{"formula": "InGaAs2", "sg": "P3m1", "case": "(1+1) SL", "xc": "DFT-LDA", "theoretical band gap [eV]": 0.0, "measured": "Ga0.5In0.5As (alloy, F-43m): band gap 0.72 eV (polycrystal, 300 K, direct, n = 5e16 to 2.5e18 cm-3, photoconductivity)"}
{"formula": "Pb2HfZrO6", "sg": "Amm2", "case": "2 + 2 superlattice", "xc": "LAK", "remark": "doubtful: it includes the strain energy of another functional's geometry", "enthalpy of formation [eV per atom]": -2.9}
{"formula": "Nb6InSn", "sg": "Pm-3", "case": "1 + 1 superlattice", "xc": "GGA-PBEsol", "enthalpy of formation [eV per atom]": -0.1}
{"formula": "Hg5ZnSeSTe4", "sg": "P3m1", "case": "(1+1) SL", "xc": "SevenNet-0 (machine-learned potential)", "bulk modulus [GPa]": 36}